Calculated properties

Fe2Pt2PdNi3 (#99), neutral missing Ni atom (v_Ni) (next to 4 Fe, 4 Ni and 4 Pt), 32-atom cell / rev-vdW-DF2 / N(E) within ~0.4 eV of E_F 1.022 states/eV per atom / degree of spin polarisation around E_F -55.14 % / total spin magnetic moment of the cell 35.11 μB / largest local magnetic moment (spin contribution) 3.036 μB
Ba2CdReO6 (Fm-3m), Lu substituting for Ba, 1 in 8 / GGA-PBEsol / N(E) within ~0.4 eV of E_F 0.408 states/eV per atom / degree of spin polarisation around E_F 55.83 % / total spin magnetic moment of the cell 4.963 μB / largest local magnetic moment (spin contribution) 0.597 μB
V3Au2 (#139), neutral missing Au atom (Va_Au), 25-atom cell / vdW-DF-C09 / N(E) within ~0.4 eV of E_F 0.855 states/eV per atom
Fe2PtNi5 (#160) / r²SCAN+rVV10 / N(E) within ~0.4 eV of E_F 0.972 states/eV per atom / degree of spin polarisation around E_F -69.97 % / largest local magnetic moment (spin contribution) 3.038 μB
LaPtSi2 (#63) / r²SCAN / N(E) within ~0.4 eV of E_F 0.344 states/eV per atom
LaCoNiAs2 (#67) / HSE / N(E) within ~0.4 eV of E_F 0.346 states/eV per atom
TaIr (#51) / HSE03 / N(E) within ~0.4 eV of E_F 0.660 states/eV per atom
IrFe8 (#139) / optPBE-vdW (remark: doubtful) / N(E) within ~0.4 eV of E_F 1.432 states/eV per atom / largest local magnetic moment (spin contribution) 1.292 μB
Ba8Sr6Ir (#148), neutral missing Sr atom (v_Sr), 30-atom cell / r²SCAN / N(E) within ~0.4 eV of E_F 1.248 states/eV per atom
FeCo2Ni (#156) / r²SCAN / N(E) within ~0.4 eV of E_F 0.795 states/eV per atom / degree of spin polarisation around E_F -67.33 % / largest local magnetic moment (spin contribution) 2.755 μB
Nb4AlGeC2 (#187) / HISS / N(E) within ~0.4 eV of E_F 0.291 states/eV per atom / shear modulus (VRH average) 123.5 GPa / VRH-averaged elastic modulus E 310.2 GPa / C11 341.6 GPa / C12 123.8 GPa / C13 164.3 GPa
Zr4AuIn3 (#123), Hf replacing Zr (Hf_Zr) (next to 8 In and 4 Zr), 1 in 16 / r²SCAN / N(E) within ~0.4 eV of E_F 0.623 states/eV per atom
Ir2RhCoAl4 (R-3m) / r²SCAN / N(E) within ~0.4 eV of E_F 0.354 states/eV per atom
L10 CoPt, Mn replacing Pt (Mn_Pt), 25% Mn / HISS / N(E) within ~0.4 eV of E_F 0.353 states/eV per atom / degree of spin polarisation around E_F -45.00 % / total spin magnetic moment of the cell 13.59 μB / largest local magnetic moment (spin contribution) 4.267 μB
Ag2CdGeSe3Te (#38) / r²SCAN / N(E) within ~0.4 eV of E_F 0.273 states/eV per atom
TaSi2 (P3212), Ru substituting for Si, 1 in 18 / GGA-PBEsol / N(E) within ~0.4 eV of E_F 0.381 states/eV per atom
Fe6Ga2B (#157), Ge replacing Ga (Ge_Ga), 1 in 6 / r²SCAN+rVV10 / N(E) within ~0.4 eV of E_F 0.494 states/eV per atom / degree of spin polarisation around E_F -58.65 % / total spin magnetic moment of the cell 44.3 μB / largest local magnetic moment (spin contribution) 2.715 μB
BaCuSn (P63/mmc) / r²SCAN+rVV10 / N(E) within ~0.4 eV of E_F 0.670 states/eV per atom
Hf2ZrNbN4 (#187), Pb replacing Zr (Pb_Zr), 1 in 4 / LDA / N(E) within ~0.4 eV of E_F 0.358 states/eV per atom
Zr2NiAl8 (P4/mmm), neutral Al-on-Zr antisite, 33-atom cell / HSE / N(E) within ~0.4 eV of E_F 0.285 states/eV per atom
ordered Hf2.5Ti0.5Rh4In (#10) / HSE / N(E) within ~0.4 eV of E_F 0.493 states/eV per atom
Nb3B2 (P4/mbm), Y substituting for Nb (6-fold site), 1 in 18 / r²SCAN / N(E) within ~0.4 eV of E_F 0.360 states/eV per atom
Cu2GeSSe2 (#8), Ga replacing Ge (Ga_Ge), 1 in 5 / r²SCAN / N(E) within ~0.4 eV of E_F 0.252 states/eV per atom
CdAuSn (#216) / GGA-PBEsol / N(E) within ~0.4 eV of E_F 0.329 states/eV per atom
Co6BSn2 (#225) / mBEEF / N(E) within ~0.4 eV of E_F 0.840 states/eV per atom / degree of spin polarisation around E_F -60.70 % / largest local magnetic moment (spin contribution) 1.454 μB
CaPd2Sb (#62) / r²SCAN+SOC / N(E) within ~0.4 eV of E_F 0.307 states/eV per atom
Hf3AuCu2Zn3 (#157), neutral antisite Hf on the Cu sublattice (Hf_Cu), 27-atom cell / HSE12s / N(E) within ~0.4 eV of E_F 0.547 states/eV per atom
Ca2InGaN2 (P4mm), neutral H interstitial, 24-atom cell / LDA (remark: doubtful) / N(E) within ~0.4 eV of E_F 0.104 states/eV per atom
Ti2Nb5Mo (#139), Ta replacing Nb (Ta_Nb) (8-fold site), 10% Ta / r²SCAN / N(E) within ~0.4 eV of E_F 1.396 states/eV per atom
TiV7 (#166), Ta replacing Ti (Ta_Ti), 1 in 4 / r²SCAN / N(E) within ~0.4 eV of E_F 1.558 states/eV per atom
Mo2FeB2 (#127), Al replacing B (Al_B), 1 in 12 / r²SCAN / N(E) within ~0.4 eV of E_F 0.476 states/eV per atom / degree of spin polarisation around E_F 2.92 % / total spin magnetic moment of the cell 14.58 μB / largest local magnetic moment (spin contribution) 2.305 μB
Hf3Ru2Ir (P4/mmm), neutral Hf vacancy (next to 8 Ru), 24-atom cell / GGA-PBEsol / N(E) within ~0.4 eV of E_F 0.311 states/eV per atom